{"formula": "LuFeVO4", "sg": "R3m, #160", "case": "neutral vacancy on the oxygen sublattice (next to 3 Lu and 1 V), 28-atom cell", "xc": "DFT-PBE", "remark": "doubtful", "density of states within about 0.4 eV of the Fermi level [states/eV per atom]": 0.746}
{"formula": "Mg2Y Laves phase", "xc": "DFT-r2SCAN", "density of states within about 0.4 eV of the Fermi level [states/eV per atom]": 0.935}
{"formula": "W2MoSi6", "sg": "C2/m, #12", "xc": "vdW-DF-cx", "density of states within about 0.4 eV of the Fermi level [states/eV per atom]": 0.121}
{"formula": "TaNb2CN2", "sg": "Imm2, #44", "case": "under +1.5% of biaxial strain in the (001) plane (on the ordered crystal's own axes)", "xc": "optB88-vdW", "density of states within about 0.4 eV of the Fermi level [states/eV per atom]": 0.369}
{"formula": "Hf2Zr2CN3", "sg": "R3m, #160", "case": "oxygen atom occupying a nitrogen lattice site (next to 6 Zr), 1 in 12", "xc": "DFT-PBEsol", "density of states within about 0.4 eV of the Fermi level [states/eV per atom]": 0.271}
{"formula": "Mn4S5O3", "sg": "Pm", "xc": "DFT-PBE", "remark": "not the ground state", "density of states within about 0.4 eV of the Fermi level [states/eV per atom]": 0.349, "spin polarisation near the Fermi level [%]": -3.04, "largest spin moment on one atom [μB]": 2.838}
{"formula": "Pd6Si2Ge", "sg": "P-6", "xc": "DFT-PBEsol", "density of states within about 0.4 eV of the Fermi level [states/eV per atom]": 0.214, "energy of mixing from Pd2Ge and Pd2Si in the P-62m structure [meV/atom]": -12.71}
{"formula": "Zr3CN2", "sg": "P-1, #2", "xc": "TPSS", "density of states within about 0.4 eV of the Fermi level [states/eV per atom]": 0.277}
{"formula": "ordered MoS0.25Se0.25Te1.5", "case": "neutral vacancy on the tellurium sublattice (site 3 of 6) in a sheet, 24-atom cell", "xc": "DFT-PBE", "density of states within about 0.4 eV of the Fermi level [states/eV per atom]": 0.392}
{"formula": "NbWS3Se", "sg": "P3m1", "case": "neutral H interstitial, 24-atom cell", "xc": "optB88-vdW", "density of states within about 0.4 eV of the Fermi level [states/eV per atom]": 0.280}
{"formula": "B2 nickel monoaluminide", "sg": "Pm-3m, #221", "xc": "DFT-PBEsol", "density of states within about 0.4 eV of the Fermi level [states/eV per atom]": 0.432, "highest zone-centre vibration of the computed cell [cm⁻¹]": 359.0}
{"formula": "BaMg2Zn2Si3", "sg": "P-4m2, #115", "case": "cesium atom occupying a barium lattice site, 1 in 4", "xc": "AM05", "density of states within about 0.4 eV of the Fermi level [states/eV per atom]": 0.197}
{"formula": "Ti2InN", "sg": "P63/mmc", "case": "O substituting for N, 1 in 8", "xc": "DFT-PBE", "density of states within about 0.4 eV of the Fermi level [states/eV per atom]": 0.525}
{"formula": "MoSTe", "sg": "P3m1, #156", "case": "iodine atom occupying a tellurium lattice site (site 4 of 4), 25% I", "xc": "DFT (LDA)", "density of states within about 0.4 eV of the Fermi level [states/eV per atom]": 0.250}
{"formula": "KNi2In9", "sg": "P6/mmm", "xc": "DFT-r2SCAN", "density of states within about 0.4 eV of the Fermi level [states/eV per atom]": 0.302}
{"formula": "Zr2Rh", "sg": "I4/mcm, #140", "case": "gold atom occupying a rhodium lattice site, 1 in 8", "xc": "DFT (LDA)", "density of states within about 0.4 eV of the Fermi level [states/eV per atom]": 1.256}
{"formula": "orthorhombic platinum silicide", "case": "neutral silicon on the platinum site, 32-atom cell", "xc": "DFT (LDA)", "density of states within about 0.4 eV of the Fermi level [states/eV per atom]": 0.295}
{"formula": "Ge3C", "sg": "P6_3mc, #186", "case": "neutral germanium on the carbon site, 32-atom cell", "xc": "DFT-PBEsol", "density of states within about 0.4 eV of the Fermi level [states/eV per atom]": 0.167}
{"formula": "ZrNbO4", "sg": "P-4m2, #115", "xc": "DFT-PBEsol", "remark": "doubtful", "density of states within about 0.4 eV of the Fermi level [states/eV per atom]": 0.504}
{"formula": "PtCo3Al4", "sg": "P4/mmm, #123", "xc": "revPBE", "density of states within about 0.4 eV of the Fermi level [states/eV per atom]": 0.427}
{"formula": "La5Sb3", "sg": "P6_3/mcm, #193", "case": "arsenic atom occupying an antimony lattice site, 1 in 12", "xc": "DFT-PBE", "density of states within about 0.4 eV of the Fermi level [states/eV per atom]": 1.033}
{"formula": "Ti3Ta3Al2C4", "sg": "P-3m1", "xc": "LAK", "density of states within about 0.4 eV of the Fermi level [states/eV per atom]": 0.263}
{"formula": "ordered In1.5Al1.5N2P", "sg": "P3m1, #156", "case": "neutral vacancy on the indium sublattice (site 2 of 3), 36-atom cell", "xc": "PBE+D3", "density of states within about 0.4 eV of the Fermi level [states/eV per atom]": 0.116}
{"formula": "Ti2CSn MAX phase", "sg": "P6_3/mmc, #194", "case": "neutral titanium on the tin site, 32-atom cell", "xc": "DFT (LDA)", "density of states within about 0.4 eV of the Fermi level [states/eV per atom]": 0.578}
{"formula": "Ti2AgAl5", "sg": "P2, #3", "case": "tungsten atom occupying a titanium lattice site (site 2 of 2), 25% W", "xc": "DFT-PBEsol", "density of states within about 0.4 eV of the Fermi level [states/eV per atom]": 0.641}
{"formula": "MoVS2Te2", "sg": "P3m1, #156", "xc": "PBE+D3(BJ)", "density of states within about 0.4 eV of the Fermi level [states/eV per atom]": 0.346, "spin polarisation near the Fermi level [%]": -24.76, "largest spin moment on one atom [μB]": 0.675}
{"formula": "ZrAl3", "sg": "C2/m", "case": "neutral Al vacancy (site 2 of 3), 32-atom cell", "xc": "DFT (LDA)", "density of states within about 0.4 eV of the Fermi level [states/eV per atom]": 0.319}
{"formula": "δ2-molybdenum mononitride (10-10) surface", "case": "10.0 Å film", "xc": "DFT-PBE", "density of states within about 0.4 eV of the Fermi level [states/eV per atom]": 0.753}
{"formula": "Sn3C5", "sg": "P-43m", "xc": "DFT-PBE", "density of states within about 0.4 eV of the Fermi level [states/eV per atom]": 0.181}
{"formula": "HgTi3", "sg": "Pm-3m, #221", "xc": "DFT (LDA)", "density of states within about 0.4 eV of the Fermi level [states/eV per atom]": 1.316}
{"formula": "L12 NbZn3", "sg": "Pm-3m, #221", "case": "neutral vacancy on the niobium sublattice, 32-atom cell", "xc": "SCAN", "density of states within about 0.4 eV of the Fermi level [states/eV per atom]": 0.357}
{"formula": "SrPt2", "sg": "Fd-3m", "case": "Au substituting for Pt, 1 in 16", "xc": "DFT-PBEsol", "density of states within about 0.4 eV of the Fermi level [states/eV per atom]": 0.566}